1. Cd2HgSeTe2 (P3m1), neutral Hg vacancy (site 1 of 2), 36-atom cell: vdW-DF-cx (remark: doubtful) net spin moment of the cell 0.235 μB, largest spin moment on one atom 0.032 μB
2. lithium triniobate (LiNb3O8) (P1, No. 1), neutral vacant O site (site 4 of 8), 36-atom cell: GAM net spin moment of the cell 2 μB, largest spin moment on one atom 0.512 μB
3. InGa2Al5N8 (Pmm2), neutral Al vacancy (site 3 of 4), 32-atom cell: r²SCAN net spin moment of the cell 2.942 μB, largest spin moment on one atom 0.367 μB
4. Na2PbMnCl6 (R3, No. 146), neutral Cl self-interstitial, 30-atom cell: MGGAC net spin moment of the cell 14 μB, largest spin moment on one atom 4.593 μB
5. MnBi2GeS6 (R3, No. 146), neutral vacant S site (2-fold site), 30-atom cell: r²SCAN+rVV10 (remark: not the ground state; doubtful: the cells may differ in a second way, such as a distortion that only some of them made, so their differences needn't come from the stated change) net spin moment of the cell 13.01 μB, largest spin moment on one atom 4.287 μB
6. Y2FeZnC (P4/mmm), neutral Y-on-Zn antisite, 30-atom cell: LDA (remark: doubtful) net spin moment of the cell 0.003 μB
7. La3LuO6 (R-3, No. 148), N dopant on an O site (site 1 of 2), 1 in 24: GGA-PBEsol net spin moment of the cell 1 μB, largest spin moment on one atom 0.666 μB
8. NaCrSe2 (P-3m1, No. 164), neutral vacant Se site, 36-atom cell: TASK net spin moment of the cell 29.01 μB, largest spin moment on one atom 3.780 μB
9. huntite-type EuAl3B4O12, F dopant on an O site (site 2 of 3), 1 in 24: HISS net spin moment of the cell 13 μB
10. In2AlN3 (R3, No. 146), neutral vacant Al site (site 1 of 2), 24-atom cell: PBEsol+D3(BJ) net spin moment of the cell 3 μB, largest spin moment on one atom 0.678 μB
11. Ca6TiO8 (Fm-3m, No. 225), neutral Cu in an interstitial position, 30-atom cell: GGA-PBEsol (remark: doubtful) net spin moment of the cell 0.334 μB, largest spin moment on one atom 0.059 μB
12. monoclinic LaTaO4 (P21/c), Cd substituting for La, 1 in 4: mBJ net spin moment of the cell 1 μB, largest spin moment on one atom 0.646 μB